DFT results

1. AgGaOS (space group P21/c): r2SCAN shifted to the HSE06 gap principal index of refraction at λ = 589 nm with vibration direction 30° from c 2.40, refractive index for 589 nm light polarised parallel to the b-axis 2.43, RI at 589 nm (vibration direction 38° from a) 2.60
2. FeLi<sub>2</sub>O<sub>3</sub> (space group C2): r2SCAN+U enthalpy of formation -1.86 eV/atom